We ran vdW-DF-cx on the (100) face of rutile iridium oxide (9.0 Å thick film) and found that its work function is 6.37 eV.